With hybrid DFT (HSE06), we obtain for AlCaCu7Ge3Mn4Se16 (space group #1) a cell volume per atom of 24 Å³ per atom.

Calculations on Mg3AlV8O16 (space group P-4m2) with DFT (r2SCAN) yield a shear elastic modulus of 71 GPa and a Young's modulus of 188 GPa.